Q: What does DFT-r2SCAN give for V8Ga2P (space group C2/m)?
A: The Fermi-level density of states is 0.72 per eV per atom.

Q: What does DFT-r2SCAN give for Ca8NiAg2 (space group C2/m, monoclinic)?
A: The Fermi-level density of states is 0.73 per eV per atom.